First-principles data

When an O vacancy holding one H (charge 0; as H on metal; the missing O was bonded to 2 Ga and 1 Zn; nearest metals Ga at 1.8 Å, Zn at 2.0 Å, Ga at 2.4 Å, Ga at 2.6 Å and Zn at 3.2 Å) in amorphous oxide of Ga and Zn in the atomic ratio 2:1 is calculated with LAK on r²SCAN geometries (remark: not checked against measurements; a learned potential made the glass; it may ionize in a larger cell; this form is never the stable one in HSE06), the RMS field spread σB of the whole In, Ga and H EPR hyperfine pattern about its center of gravity is 99.7 mT, the second-moment width √M2 of the full In, Ga and H ESR hyperfine envelope omitting the nucleus with the largest share of M2 is 5.1 mT and the spin participation ratio (as a fraction of a cell of about 170 atoms) is 0.039.
We ran HSE06 on r²SCAN geometries on an O vacancy with one H 2.5 Å away (charge 0; as H on metal; the missing O was bonded to 1 Ga and 2 Zn; the metals nearest to the vacant site are Ga at 1.7 Å, Zn at 1.8 Å, Zn at 2.2 Å, Ga at 3.5 Å and Zn at 3.6 Å) in InGaZnO₄ in a low-density amorphous state at 5.24 g/cm³ (remark: not checked against measurements; a learned potential made the glass; this form is never the stable one in HSE06) and found that its RMS field spread σB of the whole In, Ga and H EPR hyperfine pattern about its center of gravity is 43.1 mT, its second-moment width √M2 of the full In, Ga and H ESR hyperfine envelope omitting the nucleus with the largest share of M2 is 5.2 mT and its spin participation ratio (as a fraction of a cell of about 170 atoms) is 0.041.